{"compound": "CoPd4Au intermetallic", "space_group": "#47", "method": "r2SCAN meta-GGA", "m(Co) [Bohr magnetons]": 2.35}
{"compound": "Ti2MnCoRh2Ga2", "space_group": "#115", "method": "r2SCAN meta-GGA", "m(Ti) [Bohr magnetons]": -0.16, "m(Mn) [Bohr magnetons]": 3.48, "m(Co) [Bohr magnetons]": -1.60}
{"compound": "Na3NpGe2Te6", "space_group": "#12", "method": "r2SCAN+rVV10", "m(Np) [Bohr magnetons]": 3.24}
{"compound": "sodium manganese protactinium selenide Na2Mn2PaSe6", "space_group": "#12", "method": "r2SCAN+rVV10", "m(Mn) [Bohr magnetons]": 4.15, "m(Pa) [Bohr magnetons]": 0.24}
{"compound": "cerium plutonium bromide CePuBr6", "space_group": "#12", "method": "r2SCAN+rVV10", "m(Ce) [Bohr magnetons]": 1.02, "m(Pu) [Bohr magnetons]": 4.80}
{"compound": "chromium cobalt aluminum germanide Cr4Co8Al3Ge", "space_group": "#166", "method": "r2SCAN meta-GGA", "m(Ge) [Bohr magnetons]": -0.04}
{"compound": "Y5Sc intermetallic", "space_group": "#8", "method": "r2SCAN meta-GGA", "m(Sc) [Bohr magnetons]": 0.57}
{"compound": "sodium plutonium bromide NaPu4Br10", "space_group": "#87", "method": "r2SCAN+rVV10", "m(Pu) [Bohr magnetons]": 5.45}
{"compound": "cesium zinc chromium telluride CsZnCrTe3", "space_group": "#11", "method": "r2SCAN+rVV10", "m(Cr) [Bohr magnetons]": 3.22}
{"compound": "TiNiGa intermetallic", "space_group": "#189", "method": "r2SCAN meta-GGA", "m(Ti) [Bohr magnetons]": 0.20}
{"compound": "Fe2NiPt6 intermetallic", "space_group": "#69", "method": "r2SCAN meta-GGA", "m(Fe) [Bohr magnetons]": 3.45, "m(Ni) [Bohr magnetons]": 0.97}
{"compound": "RbMnVCl6", "space_group": "C2", "method": "r2SCAN+U+rVV10", "m(Mn) [Bohr magnetons]": 4.49, "m(V) [Bohr magnetons]": 1.76}
{"compound": "bismuth zirconium oxide Bi6ZrO12", "space_group": "#148", "method": "r2SCAN meta-GGA", "m(Bi) [Bohr magnetons]": 0.03}
{"compound": "Mn2VSn", "space_group": "Fm-3m", "method": "r2SCAN meta-GGA", "m(Mn) [Bohr magnetons]": 3.71, "m(V) [Bohr magnetons]": -2.18}
{"compound": "YMnAl2 intermetallic", "space_group": "#63", "method": "r2SCAN meta-GGA", "m(Y) [Bohr magnetons]": -0.16, "m(Mn) [Bohr magnetons]": 3.60, "m(Al) [Bohr magnetons]": -0.06}
{"compound": "ZrV2Fe9", "space_group": "R-3m", "method": "r2SCAN meta-GGA", "m(Zr) [Bohr magnetons]": -0.48, "m(V) [Bohr magnetons]": -2.31}
{"compound": "rubidium thallium chromium chloride Rb3Tl3CrCl8", "space_group": "#12", "method": "r2SCAN+U+rVV10", "m(Cr) [Bohr magnetons]": 3.50}
{"compound": "K2PaBr2Cl4", "space_group": "#139", "method": "r2SCAN+rVV10", "m(Pa) [Bohr magnetons]": 0.91}
{"compound": "TiIr3Ga2", "space_group": "Cmmm", "method": "r2SCAN meta-GGA", "m(Ti) [Bohr magnetons]": 0.08}
{"compound": "strontium aluminum iridium oxide Sr6AlIr2O12", "space_group": "#12", "method": "r2SCAN meta-GGA", "m(Ir) [Bohr magnetons]": 0.65}
{"compound": "MnNi9Sn2 intermetallic", "space_group": "#123", "method": "r2SCAN meta-GGA", "m(Mn) [Bohr magnetons]": 3.59}
{"compound": "Cs3PuO4(OH)2·H2O", "space_group": "#14", "method": "r2SCAN+U", "m(Pu) [Bohr magnetons]": 0.99}
{"compound": "CsV(C2O4)2·6H2O", "space_group": "#12", "method": "r2SCAN+U+rVV10", "m(V) [Bohr magnetons]": 1.52}
{"compound": "HfBe intermetallic", "space_group": "#63", "method": "r2SCAN meta-GGA", "m(Hf) [Bohr magnetons]": 0.11}